{"compound": "PtSnF₆ (platinum tin fluoride)", "space_group": "C2/m, No. 12", "method": "r2SCAN+rVV10", "mean on site force constant (Pt) [N/m]": 412, "mean on site force constant (Sn) [N/m]": 544, "mean on site force constant (F) [N/m]": 163}
{"compound": "KNa₂BN₂", "space_group": "I4/mmm, No. 139", "method": "DFT-r2SCAN", "mean on site force constant (K) [N/m]": 34, "mean on site force constant (Na) [N/m]": 64, "mean on site force constant (B) [N/m]": 570, "mean on site force constant (N) [N/m]": 323}
{"compound": "La₃BeCrS₇ (lanthanum beryllium chromium sulfide)", "space_group": "P6₃, No. 173", "method": "DFT-r2SCAN", "mean on site force constant (La) [N/m]": 116, "mean on site force constant (Be) [N/m]": 117, "mean on site force constant (Cr) [N/m]": 173, "mean on site force constant (S) [N/m]": 111}
{"compound": "Na2ThF6", "space_group": "P321", "method": "DFT-r2SCAN", "mean on site force constant (Na) [N/m]": 49, "mean on site force constant (Th) [N/m]": 378, "mean on site force constant (F) [N/m]": 93}
{"compound": "Gd₄Si₃S₁₂", "space_group": "R3c, No. 161", "method": "DFT-r2SCAN", "mean on site force constant (Gd) [N/m]": 109, "mean on site force constant (Si) [N/m]": 306, "mean on site force constant (S) [N/m]": 147}
{"compound": "YbBi₂O₄Br", "space_group": "P4/mmm, No. 123", "method": "DFT-r2SCAN", "mean on site force constant (Yb) [N/m]": 186, "mean on site force constant (Bi) [N/m]": 216, "mean on site force constant (O) [N/m]": 157, "mean on site force constant (Br) [N/m]": 37}
{"compound": "C6H2NF5", "space_group": "Cc", "method": "r2SCAN+rVV10", "mean on site force constant (C) [N/m]": 800, "mean on site force constant (H) [N/m]": 283, "mean on site force constant (N) [N/m]": 819, "mean on site force constant (F) [N/m]": 264}
{"compound": "zinc-blende BeSe", "space_group": "F-43m", "method": "DFT-r2SCAN", "mean on site force constant (Be) [N/m]": 127, "mean on site force constant (Se) [N/m]": 173}
{"compound": "Ba2NbVO6", "space_group": "I4/mmm", "method": "r2SCAN+U", "mean on site force constant (Ba) [N/m]": 119, "mean on site force constant (Nb) [N/m]": 433, "mean on site force constant (V) [N/m]": 263, "mean on site force constant (O) [N/m]": 170}
{"compound": "α-Zr₂N₂S", "method": "DFT-r2SCAN", "mean on site force constant (Zr) [N/m]": 285, "mean on site force constant (N) [N/m]": 250, "mean on site force constant (S) [N/m]": 108}
{"compound": "chalcopyrite magnesium germanium phosphide", "method": "DFT-r2SCAN", "mean on site force constant (Mg) [N/m]": 103, "mean on site force constant (Ge) [N/m]": 210, "mean on site force constant (P) [N/m]": 173}
{"compound": "MgRu₂O₈ (magnesium ruthenium oxide)", "space_group": "P1, No. 1", "method": "r2SCAN+rVV10", "mean on site force constant (Mg) [N/m]": 152, "mean on site force constant (Ru) [N/m]": 940, "mean on site force constant (O) [N/m]": 254}
{"compound": "YCrIrO₆ (yttrium chromium iridium oxide)", "space_group": "P3̄1c, No. 163", "method": "r2SCAN+U", "mean on site force constant (Y) [N/m]": 149, "mean on site force constant (Cr) [N/m]": 322, "mean on site force constant (Ir) [N/m]": 717, "mean on site force constant (O) [N/m]": 212}
{"compound": "SrBi₂O₃(TeO₃)", "space_group": "R3, No. 146", "method": "DFT-r2SCAN", "mean on site force constant (Sr) [N/m]": 110, "mean on site force constant (Bi) [N/m]": 204, "mean on site force constant (Te) [N/m]": 432, "mean on site force constant (O) [N/m]": 142}
{"compound": "AgAlCl₅ (silver aluminum chloride)", "space_group": "C2/c, No. 15", "method": "r2SCAN+rVV10", "mean on site force constant (Ag) [N/m]": 113, "mean on site force constant (Al) [N/m]": 250, "mean on site force constant (Cl) [N/m]": 90}
{"compound": "Ca₂BiAlO₆ (calcium bismuth aluminum oxide)", "space_group": "P2₁/c, No. 14", "method": "DFT-r2SCAN", "mean on site force constant (Ca) [N/m]": 132, "mean on site force constant (Bi) [N/m]": 508, "mean on site force constant (Al) [N/m]": 234, "mean on site force constant (O) [N/m]": 183}
{"compound": "full-Heusler Fe2NbAl", "space_group": "Fm-3m", "method": "DFT-r2SCAN", "mean on site force constant (Fe) [N/m]": 215, "mean on site force constant (Nb) [N/m]": 280, "mean on site force constant (Al) [N/m]": 184}
{"compound": "K₂MgZr₂Se₆ (potassium magnesium zirconium selenide)", "space_group": "C2/m, No. 12", "method": "r2SCAN+rVV10", "mean on site force constant (K) [N/m]": 35, "mean on site force constant (Mg) [N/m]": 60, "mean on site force constant (Zr) [N/m]": 139, "mean on site force constant (Se) [N/m]": 101}
{"compound": "BaMg₃(P₂O₇)₂", "space_group": "P2₁/c, No. 14", "method": "DFT-r2SCAN", "mean on site force constant (Ba) [N/m]": 108, "mean on site force constant (Mg) [N/m]": 148, "mean on site force constant (P) [N/m]": 1041, "mean on site force constant (O) [N/m]": 367}
{"compound": "LaAl₃(BO₃)₄", "space_group": "R32, No. 155", "method": "DFT-r2SCAN", "mean on site force constant (La) [N/m]": 238, "mean on site force constant (Al) [N/m]": 301, "mean on site force constant (B) [N/m]": 632, "mean on site force constant (O) [N/m]": 368}
{"compound": "VSe", "space_group": "P63/mmc", "method": "DFT-r2SCAN", "mean on site force constant (V) [N/m]": 117, "mean on site force constant (Se) [N/m]": 141}
{"compound": "Y₃AuO₆ (yttrium gold oxide)", "space_group": "P1̄, No. 2", "method": "DFT-r2SCAN", "mean on site force constant (Y) [N/m]": 226, "mean on site force constant (Au) [N/m]": 464, "mean on site force constant (O) [N/m]": 187}
{"compound": "Ag2GaBSe4", "space_group": "I-4", "method": "DFT-r2SCAN", "mean on site force constant (Ag) [N/m]": 48, "mean on site force constant (Ga) [N/m]": 148, "mean on site force constant (B) [N/m]": 175, "mean on site force constant (Se) [N/m]": 152}
{"compound": "thallium hexafluorosilicate (Tl₂SiF₆)", "space_group": "Fm3̄m, No. 225", "method": "DFT-r2SCAN", "mean on site force constant (Tl) [N/m]": 29, "mean on site force constant (Si) [N/m]": 603, "mean on site force constant (F) [N/m]": 165}